Calculated properties

[DFT-PBE] NbWMo2Si8 (I-4m2): density = 6.892 g/cm^3, avg. NN distance rNN = 2.640 Å, a = 4.576 Å, c = 15.95 Å, mean Nb-site bond distance (CN = 10) = 2.653 Å
[DFT-PBE] Sr2ZrSnO6 (P4/mbm): density = 5.712 g/cm^3, avg. NN distance rNN = 2.193 Å, a = 5.797 Å, c = 8.323 Å
[DFT-r2SCAN] PbSrZr2O6 (Amm2): density = 6.556 g/cm^3, avg. NN distance rNN = 2.135 Å, a = 8.299 Å, b = 5.869 Å, c = 5.963 Å
[DFT-PBE] InAlO3 (Pm-3m): density = 6.137 g/cm^3, avg. NN distance rNN = 2.013 Å, a = 3.717 Å, mean In-site bond distance (CN = 12) = 2.628 Å
[DFT-PBEsol] RbAu3AsI (P3m1): density = 7.742 g/cm^3, avg. NN distance rNN = 2.663 Å, a = 5.894 Å, c = 6.261 Å, mean As-site bond distance (CN = 3) = 2.417 Å
[DFT-PBEsol] GaAl3O6 (R3): density = 4.631 g/cm^3, avg. NN distance rNN = 1.873 Å, a = 4.832 Å, c = 13.12 Å, mean Ga-site bond distance (CN = 6) = 2.002 Å
[DFT-PBE] Cd5S3Te2 (R3m): density = 5.077 g/cm^3, avg. NN distance rNN = 2.621 Å, a = 4.379 Å, c = 53.96 Å, mean Cd-site bond distance (CN = 4) = 2.693 Å
[DFT (LDA)] Ag2BiPO6 (R3): density = 7.555 g/cm^3, avg. NN distance rNN = 1.873 Å, a = 5.252 Å, c = 15.23 Å, mean P-site bond distance (CN = 6) = 1.732 Å
[DFT-PBEsol] Ge4SSe3 (P4/mmm): density = 5.568 g/cm^3, avg. NN distance rNN = 2.718 Å, a = 3.895 Å, c = 11.00 Å, mean Ge-site bond distance (CN = 6) = 2.753 Å
[DFT-PBEsol] InGaAsBi (R3m): density = 6.515 g/cm^3, avg. NN distance rNN = 2.572 Å, a = 4.390 Å, c = 21.46 Å, mean Bi-site bond distance (CN = 4) = 2.757 Å
[DFT (LDA)] Mo2GeC (P3m1): density = 7.964 g/cm^3, avg. NN distance rNN = 2.257 Å, a = 3.196 Å, c = 6.516 Å, average distance from the Mo site to its first coordination shell = 2.083 Å
[DFT-PBEsol] Fe2MnPt3Ni2 (Pmmm): density = 14.03 g/cm^3, avg. NN distance rNN = 2.612 Å, a = 3.734 Å, b = 3.765 Å, c = 7.321 Å, mean Mn-site bond distance (CN = 12) = 2.627 Å